DFT results

crystal & space group & system & theory & remark & solute–vacancy binding energy (positive = attractive) [eV] \\
\hline
Mo3Si & Pm-3n & Pd migration by the vacancy mechanism, on Mo's site, paired with a vacancy of Mo & optB86b-vdW on r2SCAN geometries & not checked against measurements & 1.14 \\
NiSi$_2$ & #225 & Au diffusing by the vacancy mechanism, on the Si sublattice, in a pair with one Si vacancy & r²SCAN & not checked against measurements & -0.19 \\
Pd$_2$Si & #189 & Ir diffusing by the vacancy mechanism, on the Pd sublattice, in a pair with one Pd vacancy & RPBE on r2SCAN geometries & not checked against measurements & 0.13 \\
RuAl & #221 & vanadium diffusing by the vacancy mechanism, from substitutional V on the Ru sublattice plus an Ru vacancy, the most stable pair having V on an Al site & optB86b-vdW on r2SCAN geometries & not checked against measurements; the host rearranges differently round the pair and the lone vacancy & 0.52 \\